{"compound": "KNa2LaCl6", "space_group": "R3", "system": "neutral point defect La_Na (site 1 of 2), 30-atom host supercell, chemical potentials taken from the elemental phases", "method": "r2SCAN meta-GGA", "formation energy E_f [eV]": 1.34}
{"compound": "In2AlP2As", "space_group": "P3m1", "system": "neutral point defect Al_In (site 3 of 4), 48-atom host supercell, chemical potentials taken from the elemental phases", "method": "DFT-LDA", "remark": "doubtful: it includes the strain energy of another functional's geometry", "formation energy E_f [eV]": -0.55}
{"compound": "KTaO3 (potassium tantalum oxide)", "space_group": "Cmmm", "system": "neutral point defect V_O (site 3 of 3), 30-atom host supercell, chemical potentials taken from the elemental phases", "method": "BEEF-vdW", "remark": "doubtful: it includes the strain energy of another functional's geometry", "formation energy E_f [eV]": 6.23}
{"compound": "La2PdCu3Ge4", "space_group": "P-4m2", "system": "neutral point defect V_Cu (5-fold site), 30-atom host supercell, chemical potentials taken from the elemental phases", "method": "DFT (PBEsol)", "formation energy E_f [eV]": 0.99}